Calculated properties

Within r²SCAN, against HSE06's band edges, a substitutional silicon impurity at the phosphorus site in orthorhombic BaP10 in Cmc2_1 is found to have a defect's donor level, below the conduction-band bottom of 1.20 eV, a defect's deepest level, from the nearer band edge of 0.97 eV and a dopant acceptor level above the valence-band top of 0.97 eV.

Within r²SCAN, against HSE06's band edges, the hydrogen interstitial in rhombohedral GaNaGeO4 in R3 is found to have a defect's donor level, below the conduction-band bottom of 0.92 eV, a defect's deepest level, from the nearer band edge of 0.92 eV and a formation energy of interstitial H⁺ at the valence-band top, from H2 gas of -2.49 eV.